Calculated properties

L21 ZrCo₂Al by LDA -> density of states within about 0.2 eV of the Fermi level 0.965 states/eV per atom, mean Fermi velocity 2.383 10⁵ m/s, largest spin moment on one atom 0.000 μB, spin polarisation near the Fermi level 14.35 %
CrMo3 in Fm-3m, at 5 GPa by r2SCAN -> density of states within about 0.2 eV of the Fermi level 0.500 states/eV per atom, shear modulus (Hill average) 132.4 GPa, Young's modulus (Hill average) 344.6 GPa, elastic constant C11 524.4 GPa, elastic constant C12 170.7 GPa, elastic constant C44 109.0 GPa